Calculated properties

Task: estimate the HSE06 with spin-orbit coupling result for In3AlAs4 (space group P-43m).
Answer: band gap with spin-orbit coupling in HSE06 0.92 eV, split-off energy of the valence edge in HSE06 0.373 eV, spin splitting at the valence edge in HSE06 0.000 meV, spin splitting at the conduction edge in HSE06 0.000 meV, linear coefficient of the conduction edge's spin splitting in HSE06 0.00 eV Å and share of Rashba's pattern in the conduction edge's spins in HSE06 0.00 %

Task: estimate the HSE06 hybrid DFT result for Gd2ReO5 (space group P4/n).
Answer: calculated band gap 2.0 eV

Task: estimate the r2SCAN meta-GGA result for PbSnTe2 (space group R-3m).
Answer: density 7.17 g/cm³, energy above competing phases 6 meV/atom and cohesive energy 3.03 eV/atom

Task: estimate the the study of a defect (r²SCAN+rVV10, against HSE06's band edges, with one trapped carrier's self-interaction removed) result for the point defect Au_Cd in CdBeTe2 (space group Pna21).
Answer: defect's formation energy in mid-gap, under the growth that favours it 0.00 eV

Q: What does r2SCAN meta-GGA give for BeCdGe2Sb4 (space group I-4)?
A: The shear modulus is 31 GPa and the Young's modulus is 77 GPa.

Task: estimate the r2SCAN meta-GGA result for CuCd2GaSe4 (space group I-42m).
Answer: energy of formation -0.6 eV/atom

Q: What does HSEsol give for Ca7MnSn4Se16 (space group C2/m)?
A: The volume is 27 Å³/atom.

Task: estimate the r2SCAN meta-GGA result for a (0 1 1) slab of Sr2AuN (space group Cmcm).
Answer: surface energy 0.6 J/m2

Task: estimate the r²SCAN+D4 result for TaTe3 (space group Cmcm).
Answer: exfoliation energy 23.43 meV/Å²

Q: What does HSE06 hybrid DFT give for orthorhombic strontium bismuth tantalate (space group Cmc21)?
A: The calculated least direct gap is 3.79 eV.
Measurements on SrBi2Ta2O9 (Cmc21) find a band gap of 3.94 eV (photoconductivity).

Task: estimate the r2SCAN meta-GGA result for a (10-10) slab of Nb5Pt3O (space group P63/mcm).
Answer: adsorption energy of F by r2SCAN -2.462 eV

Q: What does r2SCAN meta-GGA give for CaSiO3 (space group P21/c)?
A: The net moment is 0.0 μB/atom.

Task: estimate the r2SCAN meta-GGA result for Pu3O4Te (space group P4/mmm) (remark: the magnetic order is undecided).
Answer: net moment 1.8 μB/atom

Q: What does DFT (PBEsol) give for Pt5Ge2 (space group C2/c)?
A: The bulk modulus is 192 GPa.

Q: What does r²SCAN+U give for MgZnNiTi3O9 (space group P3)?
A: The energy of formation is -2.8 eV/atom.

Q: What does r²SCAN+rVV10 give for Cu2ZnSiTeS3 (space group P1)?
A: The shear modulus is 34 GPa and the Young's modulus is 90 GPa.

Task: estimate the r2SCAN meta-GGA result for Sc2O (space group P-3m1) (no spin).
Answer: volume 16 Å³/atom

Q: What does r2SCAN meta-GGA give for Pb16Ti15TaO48 (space group I4mm)?
A: The volume is 13 Å³/atom.

Task: estimate the r2SCAN meta-GGA result for Pb2Cu4CdZnS8 (space group P-42m).
Answer: volume 21 Å³/atom

Q: What does r2SCAN meta-GGA give for NaZr3N4 (space group Pm-3m)?
A: The shear modulus is 171 GPa and the Young's modulus is 412 GPa.

Q: What does r²SCANh give for PbBe15Se8S8 (space group Fmm2)?
A: The energy of formation is -1.0 eV/atom.

Task: estimate the r2SCAN meta-GGA result for Cr3Ir5 (space group Amm2).
Answer: net moment 0.1 μB/atom

Q: What does r2SCAN meta-GGA give for Na4Sn2Si3O12 (space group R-3c)?
A: The density is 3.88 g/cm³, the energy above competing phases is 5 meV/atom and the cohesive energy is 5.25 eV/atom.

Task: estimate the r²SCAN+rVV10 result for a (1 0 1) slab of K2NiF4-type Sr2HfO4 (remark: may be polar).
Answer: surface energy 1.9 J/m2